Sm2Co5Ga2 (space group R-3m), (0001) surface | r2SCAN | surface energy: 1.39 J m⁻²
Ti₃Mn₂Rh (space group P4/mmm), (103) facet | r2SCAN | surface energy: 2.14 J m⁻²
Zn₃Te₂Se (space group Cc), (133̄) facet | r2SCAN | surface energy: 0.34 J m⁻²
V₃W₄Mo₄ (space group C2/m), (110) facet | r2SCAN | surface energy: 3.36 J m⁻²
LaCuSbO (space group P4/nmm), (114) facet | r2SCAN | surface energy: 0.78 J m⁻²
Ti₄AlC₃ (space group P6₃/mmc), (101̄1) facet | PBEsol | surface energy: 2.45 J m⁻²
NaTl₃Se₄ (space group P2/c), (111) facet | r²SCAN+rVV10 | surface energy: 0.39 J m⁻²
TlCu4Se3 (space group P4/mmm), (101) surface | r2SCAN | surface energy: 0.29 J m⁻²